- W2FeMgN4 in #11: HSE06 calculated smallest direct band-gap energy E_g,dir 0.83 eV
- TiCoBi2O6 in #146: HSE06 calculated smallest direct band-gap energy E_g,dir 3.65 eV, calculated band-gap energy (incl. SOC) 3.15 eV
- Ca2MnO4 in Cmce: HSE06 calculated smallest direct band-gap energy E_g,dir 2.70 eV
- ZrRb2CsCl8 in #10: HSE06 calculated smallest direct band-gap energy E_g,dir 1.81 eV
- ZrTlKTe3 in #11: HSE06 calculated smallest direct band-gap energy E_g,dir 0.91 eV, calculated band-gap energy (incl. SOC) 0.57 eV, calculated direct gap E_g,dir with spin-orbit coupling included 0.82 eV
- C6H9NO6 in #9: HSE06 calculated smallest direct band-gap energy E_g,dir 6.71 eV, calculated band-gap energy (incl. SOC) 6.69 eV
- NiCaBaF7 in #14: HSE06 calculated smallest direct band-gap energy E_g,dir 3.33 eV
- Y2Ag3SbSe6 in C2/m: HSE06 calculated smallest direct band-gap energy E_g,dir 1.62 eV, calculated band-gap energy (incl. SOC) 1.11 eV, calculated direct gap E_g,dir with spin-orbit coupling included 1.56 eV
- C9H14N3O10S3Tb in #2: HSE06 (remark: 4f levels left out) calculated smallest direct band-gap energy E_g,dir 4.50 eV
- USr2Na3Te6 in #12: r2SCAN+rVV10 calculated smallest direct band-gap energy E_g,dir 1.00 eV, calculated band-gap energy (incl. SOC) 0.91 eV
- Tb2NdK3Te6 in #12: HSE06 (remark: 4f levels left out) calculated smallest direct band-gap energy E_g,dir 2.52 eV, calculated band-gap energy (incl. SOC) 1.58 eV, calculated direct gap E_g,dir with spin-orbit coupling included 2.39 eV
- MnSrCs2Br6 in #164: HSE06 calculated smallest direct band-gap energy E_g,dir 4.63 eV
- VSe in P63/mmc: HSE06 calculated smallest direct band-gap energy E_g,dir 2.97 eV
- PaLi2Rb2S4 in #12: HSE06 calculated smallest direct band-gap energy E_g,dir 2.16 eV
- Tl2SeS in Fmmm: HSE06 calculated smallest direct band-gap energy E_g,dir 1.28 eV, calculated band-gap energy (incl. SOC) 0.66 eV, calculated direct gap E_g,dir with spin-orbit coupling included 1.04 eV
- U2LiRb3Te6 in #12: HSE06 calculated smallest direct band-gap energy E_g,dir 1.92 eV
- PdRb2BrCl3 in #38: HSE06 calculated smallest direct band-gap energy E_g,dir 2.92 eV, calculated band-gap energy (incl. SOC) 2.85 eV
- Th2NBr3 in #12: r2SCAN+rVV10 calculated smallest direct band-gap energy E_g,dir 0.68 eV, calculated band-gap energy (incl. SOC) 0.53 eV
- PuLa2Cs3Se6 in #12: HSE06 calculated smallest direct band-gap energy E_g,dir 2.75 eV
- Al4Ni13Sb2Si2O28 in #12: HSE06 calculated smallest direct band-gap energy E_g,dir 3.89 eV, calculated band-gap energy (incl. SOC) 3.69 eV
- CdSr2O2Cl2 in #12: HSE06 calculated smallest direct band-gap energy E_g,dir 5.04 eV, calculated band-gap energy (incl. SOC) 4.74 eV
- SnMg2Se4 in #62: HSE06 calculated smallest direct band-gap energy E_g,dir 2.37 eV, calculated band-gap energy (incl. SOC) 2.24 eV, calculated direct gap E_g,dir with spin-orbit coupling included 2.24 eV
- C2H2CuN3 in P-1: r2SCAN+rVV10 calculated smallest direct band-gap energy E_g,dir 2.29 eV
- Ti2OF5 in #154: HSE06 calculated smallest direct band-gap energy E_g,dir 1.57 eV